Simulation summary

Zr lattice diffusion in bcc Mo was studied in PBEsol (remark: the same calculation in r2SCAN missed its lab check), where its energy difference between substitutional Zr and the most stable state of Zr there equals 0.00 eV and its energy difference between the substitutional Zr–vacancy pair on Mo sites and the most stable state of Zr there equals 2.82 eV.

Within r2SCAN, GB diffusion of Zr in the Σ5 (310)[001] symmetric tilt GB of fcc Cu (remark: this method missed its lab check) is found to have an energy difference between substitutional Zr and the most stable state of Zr there of 0.00 eV, an energy difference between the substitutional Zr–vacancy pair on Cu sites and the most stable state of Zr there of 0.49 eV and a Zr interstitial(cy) energy relative to the Zr ground-state configuration there of 0.24 eV.